Formula  Symmetry  Case  expt.  Functional  Remark  Result
Zr2S3  R-3  neutral H interstitial, 40-atom cell  -  DFT-r2SCAN  -  electronic density of states near the Fermi level (within about 0.4 eV) 0.406 states/eV per atom
CoVSi  P-62m  -  -  DFT-HSE06  -  electronic density of states near the Fermi level (within about 0.4 eV) 0.226 states/eV per atom; spin polarisation in the vicinity of the Fermi level 27.17 %; largest atomic spin magnetic moment 1.400 μ_B
Ga<sub>2</sub>Cs<sub>2</sub>As<sub>2</sub>O  C2/m  -  -  DFT-HSE06  -  atomic volume 27.0 Å³ per atom
TiZrTaSe6  -  Co substituting for Ti in a sheet, 1 in 4  -  DFT-r2SCAN  -  substitution energy 3.28 eV
Ba3Sr3Ca  P63/m  (0001) surface, 10.3 Å film  -  DFT-r2SCAN  -  vacuum work function 2.49 eV
BaIrGe  P213  Cs substituting for Ba, 1 in 8  -  DFT (LDA)  -  electronic density of states near the Fermi level (within about 0.4 eV) 0.619 states/eV per atom
Ba2SrS3  P-3m1  -  -  DFT (LDA)  doubtful: it includes the strain energy of another functional's geometry  ΔH<sub>f</sub> -2.24 eV per atom
AuCuLaGe<sub>2</sub>(100) slab  I-4m2  6.4 Å thick  -  DFT-HSE06  doubtful: it includes the strain energy of another functional's geometry  surface energy γ 1.28 J m⁻²
MoNbGe<sub>4</sub>  C2/m  rhenium incorporated on the molybdenum sublattice (ReMo), 1 in every 6 substituted  -  DFT-HSE06  -  substitution energy 0.41 eV
ordered In<sub>0.6</sub>Ga<sub>0.4</sub>P<sub>0.6</sub>Sb<sub>0.4</sub>(010) slab  Cm  4.2 Å thick  -  DFT-HSE06  -  calculated energy gap 2.20 eV
Co(0001) slab  P6/mmm  8.0 Å thick  -  DFT-HSE06  doubtful: the cells may be in different spin or electronic states, so their differences needn't come from the stated change  net spin moment 1.94 μB per atom
RhLaSi<sub>2</sub>  P2<sub>1</sub>/m  neutral lanthanum vacancy (VLa), relative to the pure elements, supercell of 32 atoms  -  rev-vdW-DF2  doubtful: it includes the strain energy of another functional's geometry  formation enthalpy 3.94 eV
NiTaSi  F-43m  -  -  DFT-PBEsol  -  atomic volume 14.7 Å³ per atom
ordered MoS<sub>0.25</sub>Se<sub>1.5</sub>Te<sub>0.25</sub>  Pm  neutral molybdenum vacancy (VMo) (site 4 of 4), supercell size: 24 atoms  -  HSE06+D3(BJ)  doubtful: the cell, or its vacuum, may be too small for this result  calculated maximum gap around the Fermi energy 0.261 eV; calculated gap between the highest occupied and lowest unoccupied levels 0.261 eV
PtTe  P4<sub>2</sub>/mmc  -  PtTe (orthorhombic): band gap 0 eV (a metal, no gap)  HISS+SOC  doubtful  calculated energy gap 0.50 eV
ordered Mg<sub>2</sub>PtIn<sub>0.5</sub>Al<sub>0.5</sub>  P-6m2  zinc incorporated on the indium sublattice (ZnIn), 1 in every 4 substituted  -  DFT-PBEsol  doubtful  electronic density of states near the Fermi level (within about 0.4 eV) 0.322 states/eV per atom